First-principles data

wurtzite aluminum nitride, K$_\text{Al}$, charge -1, spin 1/2, about Cs symmetry
functional: DD-PBE0 on HSE06 geometries
net spin on all the Al atoms: 0.00 electrons
net spin on all the K atoms: 0.05 electrons
net spin on all the N atoms: 0.95 electrons

α-Al2O3 (space group R-3c), Zn on Al's site next to interstitial H, charge +2, spin 1, about C1 symmetry
functional: DD-PBE0 on HSE06 geometries
net spin on all the Al atoms: -0.04 electrons
net spin on all the H atoms: 0.00 electrons
net spin on all the O atoms: 2.04 electrons
net spin on all the Zn atoms: 0.00 electrons